Crystal, System, Functional, Remark, Result
2H-stacked WS2 (P63/mmc) in which phosphorus substitutes for 2.08% of the sulfur atoms (impurity density 7.7×10²⁰ cm⁻³), "bulk layered material, ordered neutral dopants, lattice constants fixed at pristine r2SCAN+rVV10 values, SOC neglected", TASK on r2SCAN+rVV10 geometries, the same calculation in HSE06 missed its lab check, optical effective mass (undoped host with as many holes in rigid bands) 0.760 m_e; unscreened plasma energy (undoped host with as many holes in rigid bands) 1.18 eV
gas-phase reaction SnCl → Sn + Cl, -, CCSD(T)//PBE0-D3(BJ), spin-orbit coupling is treated only roughly, bond dissociation enthalpy at 298 K 353.0 kJ/mol